Calculated properties

InGa3AlAs2Sb3 in Cm / r²SCAN+rVV10 / mean electron mass: 0.05 m_e
Na2CaGeCl6 in R3 / r2SCAN meta-GGA / mean electron mass: 1.57 m_e
Al5AsSb4 in Imm2 / mBJ / mean electron mass: 0.23 m_e
Cu2CdGeS2Se2 in Fmm2 / r2SCAN meta-GGA / mean electron mass: 0.10 m_e
Sr2LaTaO6 in C2/m / HSE06 hybrid DFT / mean electron mass: 0.71 m_e
InGaAl4As6 in P3m1 / HLE17 / mean electron mass: 0.10 m_e
SnHfSSe3 in P3m1 / SCAN / mean electron mass: 0.40 m_e
K2SnH6 in Fm-3m / HSE06 hybrid DFT / mean electron mass: 0.39 m_e
InAl4P5 in Imm2 / r2SCAN meta-GGA (remark: doubtful) / mean electron mass: 0.34 m_e
Sr2ZrO3F2 in P4/nmm / r2SCAN meta-GGA / mean electron mass: 0.55 m_e
N4I3BrCl4 in P-1 / r²SCAN+D3(BJ) / mean electron mass: 2.13 m_e
Ca2AuN in R3m / DFT (PBEsol) / mean electron mass: 0.14 m_e
B2Sc3N5 in R3m / r2SCAN meta-GGA (remark: doubtful) / mean electron mass: 1.79 m_e
Na2YBiO4 in P2/m / WC / mean electron mass: 0.45 m_e
Sn2TaNbO7 in Cm / DFT (PBEsol) / mean electron mass: 1.19 m_e
NbVO5 in Pmn21 / rVV10 / mean electron mass: 1.55 m_e
ZnHgWO4 in Cc / r²SCAN+rVV10 / mean electron mass: 0.68 m_e
MgCd2ZnS4 in Pmm2 / r2SCAN meta-GGA / mean electron mass: 0.20 m_e
ZnHgSn2As4 in I-4 / HISS / mean electron mass: 0.03 m_e
CsLaSe2 in P-3m1 / r2SCAN meta-GGA / mean electron mass: 0.64 m_e
CsRbSe in F-43m / DFT-LDA / mean electron mass: 0.30 m_e
CsMgRhCl6 in P312 / r²SCAN+D3(BJ) (remark: doubtful) / mean electron mass: 4.94 m_e
Li2PbGeTeS2Se in Cm / DFT (PBEsol) / mean electron mass: 0.31 m_e
ZnHfN2 in I-42d / mTASK / mean electron mass: 0.62 m_e
SnPb3Se2Te2 in Fmm2 / r2SCAN meta-GGA (remark: doubtful: the gap is so narrow that the bands may be inverted) / mean electron mass: 0.19 m_e
Mg4SiGeO8 in F-43m / DFT-LDA / mean electron mass: 0.37 m_e
KY2FeO6 in R-3 / DFT (PBEsol) (remark: doubtful) / mean electron mass: 2.46 m_e
Li2AcAlSe3S in Cm / r2SCAN meta-GGA / mean electron mass: 0.74 m_e
VMnAl2 in F-43m / HISS / mean electron mass: 0.62 m_e
Cd3Mg2S4Se in R3m / mBJ / mean electron mass: 0.29 m_e
K2ScSbTe4 in P2/m / r2SCAN meta-GGA / mean electron mass: 0.24 m_e
Sr2TlInCl6 in R3 / r2SCAN meta-GGA / mean electron mass: 0.89 m_e